We ran SevenNet-l3i5+D3(BJ) (machine-learned potential) on Bi1 Sb1 Se1 Te2 (R3m, no. 160) (remark: without LO-TO splitting) and found that its top zone-centre optical mode is 167 cm^-1.

We ran EAM (force field) on Al1 Fe1 Mo1 (I4mm, no. 107) (remark: without LO-TO splitting) and found that its top zone-centre optical mode is 275 cm^-1.

We ran PET-OMat-S (machine-learned potential) on Pb6 S5 Se1 (C2/m, no. 12) (remark: without LO-TO splitting) and found that its top zone-centre optical mode is 213 cm^-1.

We ran PET-OMAD-S (machine-learned potential) on Ag1 Au1 Bi2 Sr2 (P-6m2, no. 187) (remark: without LO-TO splitting) and found that its top zone-centre optical mode is 144 cm^-1.